Calculated properties

Rh$_{5}$Ga$_{2}$Al (Pbam) / r²SCAN / plasma frequency 2.81 eV / rms Fermi velocity 2.66 ×10⁵ m/s / resistivity times mean free path 17.9 ×10⁻¹⁶ Ω m² / lowest plasma frequency 2.14 eV / highest plasma frequency 3.31 eV / resistivity times mean free path along best axis 13.6 ×10⁻¹⁶ Ω m²
TaFe4Ir (F-43m) / r²SCAN / plasma frequency 2.94 eV / rms Fermi velocity 1.99 ×10⁵ m/s / resistivity times mean free path 15.2 ×10⁻¹⁶ Ω m² / spin polarisation of current 58 %